Formula & Functional & Shortest bond from adsorbate C to surface Pt [Å] & Longest C-C bond length within the adsorbate [Å] & Longest C-H bond length within the adsorbate [Å] & C-O bond length within the adsorbate [Å] \\
\hline
adsorbed CCHCHCHCO on Pt(111) & rev-vdW-DF2 & 1.97 & 1.51 & 1.10 & 1.20 \\